* AlNi4U in F-43m, cubic, neutral Ni on the Al site, 24 atoms/cell: AM05 density of states within about 0.4 eV of the Fermi energy 1.372 states/eV per atom
* C7Ta6W in P-1, triclinic, neutral interstitial H, 42 atoms/cell: HSE06 hybrid DFT density of states within about 0.4 eV of the Fermi energy 0.268 states/eV per atom
* MgP2Pt2Y in P63/mmc, hexagonal, Lu substitutional on Y, 1 out of 6: r2SCAN+SOC density of states within about 0.4 eV of the Fermi energy 0.329 states/eV per atom
* Bi2Hf3P2Zr in P3m1, trigonal, Sb substitutional on Bi (next to 6 Hf), dopant: Sb, 25%: WC density of states within about 0.4 eV of the Fermi energy 0.327 states/eV per atom
* Al2Ni3PdZr2 in P3m1, trigonal, Ga substitutional on Al (next to 3 Ni and 3 Pd), 1 out of 8: r2SCAN+SOC density of states within about 0.4 eV of the Fermi energy 0.572 states/eV per atom
* Sc4Au2HgAl in C2/m: r2SCAN meta-GGA density of states within about 0.4 eV of the Fermi energy 0.686 states/eV per atom
* LaNi4B in P6/mmm, C substituting for B, 1 in 6: HSE06 hybrid DFT density of states within about 0.4 eV of the Fermi energy 0.362 states/eV per atom
* Al7Cu in Fm-3m, cubic: DFT (PBEsol) (remark: doubtful: the k-mesh, or the interpolation on it, may be too coarse) density of states within about 0.4 eV of the Fermi energy 0.351 states/eV per atom
* Ta3Si in P1, Nb substituting for Ta (4-fold site), 1 in 24: r2SCAN meta-GGA density of states within about 0.4 eV of the Fermi energy 0.610 states/eV per atom
* Au7AgGa2Sb2 in I4/mmm, neutral C interstitial, 24-atom cell: r2SCAN meta-GGA density of states within about 0.4 eV of the Fermi energy 0.357 states/eV per atom
* L12 Rh3V: HSE06 hybrid DFT density of states within about 0.4 eV of the Fermi energy 0.437 states/eV per atom
* InPd3 in Pm-3m, cubic: SOGGA11 density of states within about 0.4 eV of the Fermi energy 0.743 states/eV per atom
* CrMo2N2Ta in P4mm, tetragonal, O substitutional on N (next to 4 Cr, 1 Mo and 1 Ta), 1 out of 8: r2SCAN+rVV10 density of states within about 0.4 eV of the Fermi energy 0.382 states/eV per atom, near-E_F spin polarization 27.65 %, net spin magnetization integrated over the cell 8.488 μB, largest on-site spin moment 2.505 μB
* AgHfPt6 in P4/mmm, tetragonal, neutral Ag on the Hf site, 32 atoms/cell: DFT (PBEsol) density of states within about 0.4 eV of the Fermi energy 0.832 states/eV per atom
* RbEuS2 in R-3m, Cl substituting for S, 1 in 14: r2SCAN meta-GGA density of states within about 0.4 eV of the Fermi energy 0.540 states/eV per atom, near-E_F spin polarization 96.25 %, net spin magnetization integrated over the cell 43 μB, largest on-site spin moment 6.409 μB
* AlSnV6 in Pm-3, cubic, Ge substitutional on Al, 1 out of 4: SOGGA density of states within about 0.4 eV of the Fermi energy 1.388 states/eV per atom, near-E_F spin polarization -5.00 %, net spin magnetization integrated over the cell 3.512 μB, largest on-site spin moment 0.126 μB